Calculated properties

compound, symmetry, system, functional, remark, result
low quartz (SiO₂), -, "P-for-O substitution, total spin moment of 2 μB in the +1 charge state and 1 μB in the 0 charge state", DD-r²SCAN, the spin is unsure, donor level (0/+) above Ev 3.97 eV; donor level (0/+) below Ec 6.61 eV
Co atom inserted into amorphous SiO₂, -, "charge state +3, EF at midgap, averaged over the lowest-energy site of each cell", PBEsol on r²SCAN geometries, not checked against measurements; a learned potential made the glass; charge or spin leaves the guest in some cells, E_sol (ref. bulk Co) 8.84 eV; solution energy relative to an isolated Co atom 3.02 eV
the gas-phase ion-pair formation e⁻ + SbCl2(NCO) → SbCl2⁺ + NCO⁻ + e⁻, -, -, PBE0-D3(BJ)//ωB97X-D3(BJ), not checked against measurements, thermochemical onset at 0 K 8.23 eV
intermediate of the gas-phase ligand exchange Pt(MeCp)(CH3)3 + Al(CH3)2Cl → Pt(MeCp)(CH3)2Cl + Al(CH3)3, -, "singlet spin state, old bonds retained alongside the new", PBE0-D3(BJ)//ωB97X-D3(BJ), not checked against measurements, ΔH(298 K) relative to separated reactants 30.2 kJ/mol
Al-terminated θ-CuAl₂(001) with one Cu atom 3.5 Å below the surface replaced by Ti, -, -, rev-vdW-DF2, -, vertical offset of Ti above the highest atoms of the clean substrate -3.37 Å; off-centre displacement of the titanium atom 0.10 Å; shortest Ti–Cu distance 2.50 Å; shortest Ti–Al distance 2.66 Å; atoms-in-molecules (AIM) charge of titanium 0.55 e; maximum host-atom displacement 0.17 Å
one Cl atom replacing one O atom in amorphous In-Ga-Zn oxide (In:Ga:Zn atomic ratio 5:1:3), -, "O site with d(O–Ga) = 1.88 Å and d(O–In) = 2.16, 2.18, 2.23 Å in the defect-free cell", DD-PBE0, a learned potential made the glass; not checked against measurements; one site in one model, "reaction energy for filling the oxygen vacancy with ½Cl₂ (charge state 0 → +1, Fermi level at the CBM, negative if favorable) -0.40 eV; reaction energy for filling the oxygen vacancy with ½Cl₂ (charge state +2 → +1, Fermi level at the CBM, negative if favorable) -0.20 eV"
β-Si3N4(0001) with 6.0 NH2 and 6.0 NH per nm², -, "reaction Hf-N-H* + TaCl5 → Hf-N-TaCl4* + HCl (next cycle's ligand exchange; following N-H* + HfCl4 → N-HfCl3* + HCl and then N-HfCl3* + NH3 → N-HfCl2(NH2)* + HCl and then N-HfCl2(NH2)* + NH3 → N-HfCl(NH2)2* + HCl and then N-HfCl(NH2)2* + NH3 → N-Hf(NH2)3* + HCl; the grafted Hf is bonded to one N and two NH2 of the surface), 1.50 nm² cell", r²SCAN+rVV10, not checked against measurements, "energy of reaction between isolated reactants and isolated products -0.87 eV; reaction energy from separated reactants to separated products, best site found -1.41 eV; product-complex energy relative to the separated reactants (products adsorbed, not yet desorbed) -2.61 eV; desorption energy of the gaseous product 1.74 eV"
the reaction CH3CCHC(CH)O* + O* → CH3CCHC(C)O* + OH* on Mo(321), -, -, rev-vdW-DF2, this method missed its lab check, activation barrier with respect to the separately adsorbed reactants 1.15 eV
a-InGaZnO₄ (cooling rate 270 K/ps), -, "no defects, quench #1", r²SCAN ΔSCF, such values missed their lab check; a learned potential made the glass, shift in the average binding-energy separation (O 1s minus In 3d) with respect to crystalline In₂O₃ 0.11 eV; average O 1s − Ga 2p core-level binding energy difference minus that of crystalline β-Ga₂O₃ -0.28 eV; shift in the average binding-energy separation (O 1s minus Zn 2p) with respect to crystalline ZnO -0.38 eV
amorphous HfO₂ film surface with an areal OH density of 6.7/nm², -, "reaction O-H* + HfCp2Me2 → O-Hf(C5H5)Me2* + CpH (HfCp2Me2 = bis(cyclopentadienyl)dimethylhafnium) at a full inhibitor layer of aniline (bound by aniline + OH* → C6H6N* + H2O; 4.2 per nm²), less one molecule per cell,, 10 Pa gas pressure, 1.19 nm² cell", transition-state theory on ωB97M-V//r²SCAN+rVV10, "not checked against measurements; a surface atom is drawn up, over an unknown barrier; an unconfirmed saddle; one patch of a glass that a learned potential made; with estimated vibrations", "log10 of the first-order rate constant for reaction of the adsorbed species, in s⁻¹, at 250 °C -16.7"
Hg, R3̄m, r2SCAN-optimized geometry, LAK, the lattice has imaginary phonons at 295 K in one or more functionals, "ρλ along the a axis at constant λ 15.7 ×10⁻¹⁶ Ω m²; ρλ along the c axis at constant λ 11.3 ×10⁻¹⁶ Ω m²; product of bulk resistivity and electron mean free path ρ0λ (constant λ, conductivity averaged over directions) 13.9 ×10⁻¹⁶ Ω m²"
Mo1 Si2, I4/mmm, Pt-for-Mo substitution, r2SCAN, not checked against measurements, "formation energy relative to the most stable Pt site in the extreme Mo-rich limit, where a native defect has zero formation energy 3.47 eV; formation energy relative to the most stable Pt site in the extreme Si-rich limit, where a native defect has zero formation energy 0.00 eV; formation energy relative to the most stable Pt site, at the midpoint of the chemical potential range 0.00 eV"